pristine CoSi2(111) terminated by a complete Si–Co–Si triple layer, surface Co atom (bonded to 7 Si, and to C of the adsorbate; 0.5 Å below the adsorbate-free surface's top heavy atom) beside reacted hexafluorobutadiene (split into C4F5 (on Co and Si) and F (on Si)), coverage 0.91 per nm² by r²SCAN on r²SCAN+rVV10 geometries (remark: other products may be lower) -> Co Bader charge (ground state) -0.84 e, final-state partial charge on Co from Bader analysis, including the charge of the core hole -0.63 e
the gas-phase reaction SiCl2(CH3)2 → SiCl(CH2)(CH3) + HCl by RPBE//PBE0-D3(BJ) (remark: the same calculation in ωB97M-V missed its lab check on main-group barriers; the saddle lies below the separated products) -> activation enthalpy at 298 K (one step) 285.8 kJ mol⁻¹
single gas-phase pair of neutral Zn and La atoms, lowest electronic state found, relative to the separate atoms by scalar-relativistic Hartree-Fock (remark: not checked against measurements) -> pair potential V(r) at r = 2.2 Å 2.891 eV, pair potential V(r) at r = 2.4 Å 1.452 eV, pair potential V(r) at r = 2.6 Å 0.681 eV
thermal ALD of CuAl2 on Al-terminated θ-CuAl2(001) from Cu(hfac)(vtms), then Al(C2H5)3, doses: 10 Pa for 2 s then 100 Pa for 10 s, with 5 s purges, hfac: hexafluoroacetylacetonate, vtms: vinyltrimethylsilane, SiC5H12 by a mean-field microkinetic model on r²SCAN+rVV10//rev-vdW-DF2 (worse than guessing on published processes) (remark: this model missed its lab check; the model has no sink for the precursor's carbon, so any that stays limits growth; saturation is unsure, as dense layers rebuild the surface; no growth of CuAl2, with solid C favoured; that may be false, as this functional puts deposition too far uphill) -> net Al GPC at 300 °C 0.00 atoms/nm², net Cu GPC at 300 °C 0.00 atoms/nm²
α-cristobalite SiO2(101) surface with 4.9 single silanol groups per nm², ordered monolayer of the aminosilane C10H12F5NSi (O-H* + R-SiMe2(NMe2) → O-SiMe2R* + HNMe2, R = pentafluorophenyl), 2.45 molecules per nm², 2 per cell by rev-vdW-DF2 (remark: not checked against measurements) -> reaction energy per molecule relative to the uncoated surface and gas-phase molecules (negative = favorable) -0.97 eV, ΔE_rxn per unit area (vs uncoated surface + gas, negative if exothermic) -2.4 eV/nm²
polar orthorhombic HfO2 (Pca21), vacancy on the Hf sublattice (VHf), net spin 1 μB at charge -3 and 0 μB at charge -4, in a metastable form at charge -4 by HISS (remark: one charge is never the lowest (negative U)) -> mass-weighted atomic displacement between the relaxed -3 and -4 charge states 3.69 amu^½ Å, maximum ionic displacement between the -3 and -4 charge states 0.27 angstrom
amorphous indium gallium zinc oxide with an atomic ratio of In:Ga:Zn = 1:1:4, Ga atom (bonded to 4 O; 3.97 Å from the defect) at an O vacancy (charge +2; the missing O was bonded to 1 In, 1 Ga and 1 Zn; nearest metals Ga at 1.9 Å, In at 2.1 Å, Zn at 2.3 Å, Zn at 3.2 Å and Zn at 3.3 Å) by r²SCAN (remark: not checked against measurements; a learned potential made the glass; includes a lasting rearrangement of the glass; without the cell's charged background, about 0.2 eV higher per unit of positive charge; with the core hole its sign may differ) -> initial-state ΔBE(Ga 1s) vs. the Ga mean in the defect-free film -0.19 eV, initial-state contribution to the Ga 1s binding energy shift, referenced to the same atom with no defect present -0.10 eV
low-density a-InGaZnO4 model with ρ = 5.24 g·cm⁻³, In atom (neighbours O at 2.06, 2.07, 2.11 and 2.30 Å; H at 1.79 Å; nearest metal Ga at 3.04 Å; 1.79 Å from the defect) at an O vacancy holding two H (charge +2; as one H on metal and a hydroxyl; the missing O was bonded to 2 In and 2 Zn; nearest metals In at 2.0 Å, In at 2.2 Å, Zn at 2.2 Å, Zn at 2.3 Å and Ga at 3.4 Å) by r²SCAN (remark: such values missed their lab check, which had only other elements; a learned potential made the glass) -> indium-115 quadrupolar coupling C_Q -150 MHz, quadrupolar asymmetry parameter η_Q 0.47
gas-phase dissociation Nb(NtBu)Br⁻ → Nb(NtBu)⁻ + Br by ωB97M-V//ωB97X-D3(BJ) (remark: not checked against measurements) -> reaction energy for dissociation at 0 K 4.65 eV
HfO2:(La,Nb) in the polar Pca2₁ phase, on 12.5% and 12.5% of cation sites respectively, stress-free, one quasi-random Hf24La4Nb4O64 cell, uniform polarization reversal through the tetragonal structure by r²SCAN+rVV10 (remark: not checked against measurements) -> polarization reversal barrier 27.7 meV per formula unit, energy difference between the reversed and initial states at fixed dopant positions -10.2 meV per formula unit, spontaneous polarization P_s (half the switched charge along c) 50.4 μC/cm2
RhAl (Pm-3m), migration of the O interstitial by PBEsol + harmonic transition-state theory on rescaled r²SCAN geometries and vibrations (remark: not checked against measurements; most of the impurity would be trapped at vacancies, so a measured diffusivity would be lower) -> base-10 logarithm of the diffusivity D (m²/s) at 100 °C -8.7, base-10 logarithm of the diffusivity D (m²/s) at 400 °C -7.8, base-10 logarithm of the diffusivity D (m²/s) at 800 °C -7.3, apparent activation energy of the diffusion coefficient at 400 °C 0.16 eV, log10 of the diffusion pre-exponential factor D_0 (m²/s) at 400 °C -6.6
clean platinum (111) surface, reaction Mo(cht)(CO)3 → Mo(cht)(CO)2* + CO* (Mo(cht)(CO)3 = tricarbonyl(cycloheptatriene)molybdenum), 1.07 nm² cell by r²SCAN+rVV10 (remark: this method missed its lab check on barriers; its electronic state is in doubt) -> E_TS relative to the separated reactants -3.79 eV
m-HfO2(001) on a-SiO2, O atom (bonded to 2 Si at 1.61 to 1.62 Å with an angle of 129°; 4.8 Å from the defect's centre; 6.1 Å into the amorphous SiO2 from the interface) at interstitial H (charge -1; 5.2 Å into the amorphous SiO2 from the interface) in a stack by PBEsol ΔSCF on HSE06 geometries (remark: atoms' shifts narrowly missed their lab check; one small model of the interface; includes this model's interface dipole) -> O 1s BE shift vs. the mean BE inside defect-free m-HfO2 1.08 eV, O 1s initial-state BE shift relative to the average for atoms inside pristine monoclinic HfO2 -0.63 eV, final-state term of ΔE_B(O 1s) relative to the mean E_B inside defect-free monoclinic HfO2 1.71 eV
dissociative attachment process e + RhH3 → H⁻ + RhH2 in the gas phase by CCSD(T)//ωB97X-D3(BJ) (remark: not checked against measurements) -> 0 K thermochemical threshold energy 2.22 eV
Hf0.5Zr0.5O2:(Al,W) in the polar Pca2₁ phase, on 6.25% and 3.12% of cation sites respectively, stress-free, one quasi-random Zr15Hf14Al2WO64 cell, single domain, axis 1 the long one and 3 along the polarization as counted from fluorite by HSE06 (remark: not checked against measurements) -> thin-film piezoelectric coefficient d33,f along c, substrate-clamped -5.54 pm/V
acid hydrolysis of the Si–O bond in Si(OH)3-OTi(OH)3 (titanium silicate cluster model) with H3O⁺ in aqueous solution, 3 further explicit waters, etchant at 1 mol/L, associative path by PBE0-D3(BJ)/SMD//B3LYP-D4 (remark: this method missed its lab check; in ωB97M-V/SMD it lies below a neighboring minimum, so is no barrier from that side; includes the metal's uptake of water; the metal may hold too few waters; forms with a further bridge, which can be much lower, were left out) -> Gibbs free energy change from the isolated reactants to the second transition state (hydrogen transfer) at 25 °C 63.1 kJ mol⁻¹